First-principles data

CaRuIr$_{2}$Ga$_{4}$ (No. 166) by r²SCAN → ε$_{2}$ at 0.5 eV excluding the intraband (Drude) term 13, ε$_{2}$ at 0.75 eV excluding the intraband (Drude) term 18, ε$_{2}$ at 1 eV excluding the intraband (Drude) term 32, ε$_{2}$ at 1.25 eV excluding the intraband (Drude) term 19, ε$_{2}$ at 1.5 eV excluding the intraband (Drude) term 22, ε$_{2}$ at 2 eV excluding the intraband (Drude) term 19
KNiAu3(CN)6 (P312) by r²SCAN → depth of the opposite-spin VBM below the overall VBM 0.15 eV, energy of the other spin channel's band edge above the conduction band minimum 0.04 eV
Bi12NiO20 (C2) by r2SCAN+U → magnetization 0.088 T
Y$_{4}$Rh$_{3}$Bi$_{8}$ (No. 115) by r2SCAN+rVV10 → Fermi-level density of states g(E$_{F}$) in the presence of SOC 0.59 per eV per atom
Ti3Ru4Si (R-3m) by r²SCAN → shear modulus 132 GPa, Young's modulus of elasticity 337 GPa, Poisson's ratio 0.27, ρ$_{calc}$ 8.63 g/cm³, hydrostatic bulk modulus 247 GPa, universal elastic anisotropy index 0.17
Ba6PtS5 (C2/m) by HSE → computed energy gap 3.3 eV
Y$_{4}$NiGa (No. 11) by r²SCAN → ρλ product along the least favorable axis 67.0 ×10⁻¹⁶ Ω m²
Be$_{3}$N$_{2}$ (No. 206) by r²SCAN → average atomic basin volume of beryllium from Bader analysis 1.4 Å3, average atomic basin volume of nitrogen from Bader analysis 14.5 Å3
YPt$_{2}$Al$_{5}$ (No. 71) by r²SCAN → ε$_{2}$ at 3 eV excluding the intraband (Drude) term 13, ε$_{2}$ at 5 eV excluding the intraband (Drude) term 7.3
ZnMnO$_{2}$ (No. 122) by r2SCAN+U → m$_{h}$ (∥ ab) 3.4 m₀, c-axis hole effective mass 12 m₀
CuSbBO$_{5}$ (No. 15) by r²SCAN → magnetic moment 0.0 μB per atom
Sr2NiPd2 (Immm) by r²SCAN → d$_{NN}$(Ni–Pd) 2.57 Å, d$_{NN}$(Sr–Pd) 3.12 Å
CaAgO$_{2}$ (No. 65) by r²SCAN → ρλ product along the least favorable axis 54.8 ×10⁻¹⁶ Ω m²
Rb$_{2}$MgHgF$_{6}$ (No. 225) by r²SCAN → bulk elastic modulus 68 GPa
Nb2Pd9Bi (P4/mmm) by r²SCAN → CIELAB lightness 82, CIELAB a* (+ red, − green) 1, b* 2, chroma (C*$_{ab}$) 2
ScMgCo (No. 63) by r²SCAN → shear modulus 35.9 GPa, Young's modulus of elasticity 90.0 GPa, Poisson's ratio 0.25, ρ$_{calc}$ 3.76 g/cm³, hydrostatic bulk modulus 59.8 GPa, universal elastic anisotropy index 1.2
Au$_{3}$Sn$_{3}$Sb (No. 11) by r²SCAN → number of 5s electrons per antimony atom in filled states 1.8, E$_{F}$-referenced center of mass of the occupied Sb 5s partial DOS -9.15 eV, number of 5p electrons per antimony atom in filled states 3.3, E$_{F}$-referenced center of mass of the occupied Sb 5p partial DOS -2.83 eV
Hf$_{3}$SnCN (No. 164) by r²SCAN → absolute value of the nuclear quadrupole coupling constant of nitrogen 0.305 MHz, highest pure quadrupole resonance frequency of nitrogen 0.229 MHz
HfPt$_{6}$Al (No. 123) by r²SCAN → ε$_{2}$ at 0.5 eV excluding the intraband (Drude) term 14, ε$_{2}$ at 0.75 eV excluding the intraband (Drude) term 22, ε$_{2}$ at 1 eV excluding the intraband (Drude) term 25, ε$_{2}$ at 1.25 eV excluding the intraband (Drude) term 25, ε$_{2}$ at 1.5 eV excluding the intraband (Drude) term 23, ε$_{2}$ at 2 eV excluding the intraband (Drude) term 33
Pd6Ag5Al (Cmmm) by r²SCAN → ħω_p (intraband, unscreened) 5.45 eV, smallest eigenvalue of the unscreened plasma frequency tensor 5.36 eV, quasi-static Q$_{LSPR}$ (−ε$_{1}$/ε$_{2}$) at 633 nm 0.52, solar absorptance at zero transmittance 36 %, luminous transmittance of a 10 nm thick film 29 %, hyperbolic bandwidth 0.00 eV
Sr2NbN3 (C2/c) by r²SCAN → m$_{e}$* 0.54 m₀
TmMoO$_{4}$F (No. 14) by HSE (remark: 4f levels left out) → computed energy gap 5.2 eV
LaCuSi2 (Cmcm) by r²SCAN → La 5d partial density of states at the Fermi level per eV per La atom 0.28, La 4f partial density of states at the Fermi level per eV per La atom 0.11, Cu 3d partial density of states at the Fermi level per eV per Cu atom 0.065, Si 3p partial density of states at the Fermi level per eV per Si atom 0.20
Sm$_{3}$SbO$_{7}$ (No. 63) by r²SCAN → m$_{e}$* along a 0.56 m₀, effective mass of electrons along the crystallographic c axis 0.58 m₀, electron m* (∥ b) 0.59 m₀